Simulation summary

hydroxylated α-cristobalite SiO2(101) (single silanols, 4.9 OH/nm²), band of the O-H stretch of hydrogen-bonded OH bonded to Ge (mixed with the O-H stretch of hydrogen-bonded OH bonded to Si; the lower in wavenumber of 2 such; one mode per cell) at the reacting site before the step Ge-O-H* + Hf(NMe2)4 → Ge-O-Hf(NMe2)3* + HNMe2 (earlier: GeCl4 binds at O-H and loses Cl as HCl, then H2O replaces the grafted group's Cl with OH, releasing HCl (three times)), cell covering 1.6 square nanometres / r²SCAN+rVV10 (remark: such values missed their lab check in r2SCAN+rVV10; rough for a hydrogen-bonded group) / anharmonic frequency (Morse estimate) 3119 cm^-1